Computed values

[rev-vdW-DF2] MoONCl₂ on β-Mo₂N(001) with both Mo and N atoms in the terminating layer: intramolecular Mo–O bond length of the adsorbed species = 1.92 Å
[rev-vdW-DF2] MoO(C₂H₅)Cl₃_ads on molybdenum (110) (remark: some starts fell apart, so it may be short-lived): intramolecular Mo–O bond length of the adsorbed species = 1.96 Å